| formula | system | theory | remark | share of the named motion in the band [%] |
|---|---|---|---|---|
| amorphous SiO2 with 4.1 OH per nm² | band of the skeletal bend at CH bonded to two C (mixed with the skeletal bend at C bonded to two C and Si; the 3rd highest in wavenumber of 3 such; one mode per cell) at the reacting site after the step O-H* + SiPh(OMe)3 → O-SiPh(OMe)2* + MeOH, 1.5 nm² cell | r2SCAN+rVV10 | one small patch, and a learned potential made the glass; the product may have lower forms | 75 |